DFT results

Calculations on Au3GaSe2Te2 (Cm, monoclinic) (2 + 2 superlattice) with PBEsol yield a DOS within ~0.4 eV of EF of 0.489 states/eV per atom.
With r2SCAN, we obtain for Al4Co2CuNi (Pmm2, orthorhombic) a DOS within ~0.4 eV of EF of 0.392 states/eV per atom.
With r2SCAN, we obtain for CoW (Pmma, orthorhombic) a DOS within ~0.4 eV of EF of 0.852 states/eV per atom.
With PBEsol, we obtain for rock salt InSb a DOS within ~0.4 eV of EF of 0.587 states/eV per atom.